KCdBiCl$_6$ (11$\bar{2}$0) in P312, trigonal, 3.5 Å film by DFT-HSE06 -> computed bandgap energy 3.96 eV
TiV$_2$ in I4/mmm, tetragonal by DFT-PBEsol -> elastic stiffness c13 114.2 GPa, elastic stiffness c33 249.9 GPa, elastic stiffness c44 19.18 GPa, polycrystalline Poisson's ratio ν (Hill average) 0.387, v$_L$ (polycrystal) 5.970 km s⁻¹, v$_t$ (polycrystal) 2.563 km s⁻¹
La2PtAuZn4 in Amm2, neutral Au vacancy, 32-atom cell, from the pure elements by PET-MAD-S 1.6 (machine-learned potential) -> formation energy E$_f$ 1.65 eV
BaAgBiTe$_3$ (010) in P2$_1$/m, monoclinic, 9.0 Å film by DFT (LDA) (remark: doubtful: it includes the strain energy of another functional's geometry) -> E$_{surf}$ 0.47 J/m2